## CaBiO(PO4) in P-1, (010) surface, ending in O over P
r2SCAN results
theoretical surface gap: 3.38 eV

## ZnFe2(AsO4)2(OH)2 in P21/c, (010) surface, ending in O over FeAsO3H
r²SCAN+U results
theoretical surface gap: 2.02 eV

## monoclinic strontium calcium selenide (Sr5CaSe6) in C2/m, No. 12, (131)-oriented surface, outermost layer Sr5CaSe6, subsurface Sr5CaSe6
r²SCAN+rVV10 results
theoretical surface gap: 2.56 eV

## monoclinic barium lanthanum aluminum telluride (BaLaAlTe4) in P2_1/m, No. 11, (011)-oriented surface, outermost layer Te, subsurface Ba, Te and Te
r²SCAN+rVV10 results
theoretical surface gap: 0.98 eV

## orthorhombic LiB13C2 in Imma, No. 74, (010)-oriented surface, outermost layer half a layer of LiB, subsurface B
r2SCAN results
theoretical surface gap: 0.27 eV

## orthorhombic copper manganese vanadium oxide (CuMnVO4) in Cmcm, No. 63, (100)-oriented surface, outermost layer half a layer of O, subsurface CuMnVO2, 2 O and CuMnVO2
r²SCAN+U results
theoretical surface gap: 1.25 eV

## Al2TeO6 in P42/mnm, (110) surface, ending in 3 O over Al4Te2O6
r2SCAN results
theoretical surface gap: 0.22 eV

## M'-type ytterbium tantalate, (010)-oriented surface, outermost layer 2 O, subsurface Yb
r2SCAN results
theoretical surface gap: 0.94 eV

## Bi2OSe2 in P4/nmm, (100) surface, ending in Bi2OSe2 over Bi2OSe2
r²SCAN+rVV10 results
theoretical surface gap: 0.66 eV

## orthorhombic BaBiO2I in Cmcm, No. 63, (010)-oriented surface, outermost layer half a layer of I, subsurface Ba and Bi
r2SCAN results
theoretical surface gap: 3.33 eV

## orthorhombic magnesium tin nitride, (010)-oriented surface, outermost layer MgSnN2, subsurface MgSnN2, pattern: 1 of 2 that end so
r2SCAN results
theoretical surface gap: 1.30 eV

## Ir3Si5 in P21/c, (011) surface, ending in Si over half a plane of Si, half a plane of Ir4Si2, Ir, half a plane of Si, Si, Si and IrSi
r2SCAN results
theoretical surface gap: 0.14 eV

## LiYbO2 in I41/amd, (101) surface, ending in Li2O2 over Yb2O
r2SCAN results
theoretical surface gap: 0.41 eV

## hexagonal perovskite Ba3ZnRu2O9, (0001)-oriented surface, outermost layer half a layer of Zn, subsurface 3 O
r2SCAN results
theoretical surface gap: 0.91 eV

## tetragonal magnesium mercury cadmium selenide (MgHgCd2Se4) in I-42m, No. 121, (001)-oriented surface, outermost layer half a layer of Cd, subsurface 2 Se
r²SCAN+rVV10 results
theoretical surface gap: 1.11 eV

## trigonal strontium zinc nickel fluoride (SrZnNiF6) in P-31c, No. 163, (10-12)-oriented surface, outermost layer 2 F, subsurface 2 F and ZnNi
r²SCAN+U results
theoretical surface gap: 4.57 eV